## USe2Cl [Cmcm, #63]
r2SCAN+rVV10 results
shortest U–Cl bond length: 2.72 Å
shortest U–Se bond length: 2.83 Å

## La4AsTe3 [Cmmm]
r2SCAN+rVV10 results
shortest La–As bond length: 3.04 Å
shortest La–Te bond length: 3.20 Å

## Zr2CuAu [Pmma, #51]
r²SCAN results
shortest Cu–Au bond length: 2.81 Å
shortest Zr–Au bond length: 2.83 Å
shortest Zr–Cu bond length: 2.84 Å

## Y6Ge3TeSe2 [C2/m, #12]
r2SCAN+rVV10 results
shortest Y–Ge bond length: 2.84 Å
shortest Y–Se bond length: 2.99 Å
shortest Y–Te bond length: 3.07 Å

## Li3Ir2H9 [P63/mmc, #194]
r²SCAN results
shortest Ir–H bond length: 1.60 Å
shortest Li–H bond length: 2.18 Å

## Y3Ni11Ge4 [P63/mmc]
r²SCAN results
shortest Ni–Ge bond length: 2.32 Å
nearest-neighbour spacing d(Ni–Ni): 2.51 Å
shortest Y–Ge bond length: 2.79 Å

## La2AlSb4 [P-4m2, #115]
r2SCAN+rVV10 results
shortest Al–Sb bond length: 2.71 Å
nearest-neighbour spacing d(Sb–Sb): 3.10 Å
shortest La–Sb bond length: 3.33 Å

## Pd4PtBi2 [C2/m, #12]
r²SCAN results
shortest Pd–Bi bond length: 2.82 Å
nearest-neighbour spacing d(Pd–Pd): 2.85 Å
shortest Pt–Bi bond length: 2.87 Å

## KBa4Ti5O14F [P4/mmm, #123]
r²SCAN results
shortest Ti–O bond length: 1.93 Å
shortest Ti–F bond length: 2.10 Å
shortest Ba–O bond length: 2.78 Å
shortest K–F bond length: 2.81 Å

## KInF3 [C2/m, #12]
r²SCAN results
shortest In–F bond length: 2.08 Å
shortest K–F bond length: 2.56 Å

## Ra2CmMoO6 [I4/mmm, #139]
r2SCAN+U results
shortest Mo–O bond length: 1.92 Å
Cm–O nearest-neighbor distance: 2.31 Å
shortest Ra–O bond length: 3.04 Å

## Co2AuSe4 [Fd-3m, #227]
r²SCAN results
shortest Co–Se bond length: 2.39 Å
shortest Au–Se bond length: 2.51 Å

## Cu2ZnAl [Pmm2, #25]
r²SCAN results
shortest Cu–Al bond length: 2.56 Å
shortest Cu–Zn bond length: 2.57 Å

## Rb2NaCrBr6 [Fm-3m]
r2SCAN+U+rVV10 results
shortest Cr–Br bond length: 2.51 Å
shortest Na–Br bond length: 2.82 Å
shortest Rb–Br bond length: 3.77 Å

## La2MgGeN [P4/mmm, #123]
r²SCAN results
shortest Mg–N bond length: 2.15 Å
shortest La–N bond length: 2.55 Å
shortest La–Ge bond length: 3.34 Å

## Sc3Ru5Si2 [P4/mbm, #127]
r²SCAN results
shortest Ru–Si bond length: 2.33 Å
shortest Sc–Ru bond length: 2.70 Å
shortest Sc–Si bond length: 2.76 Å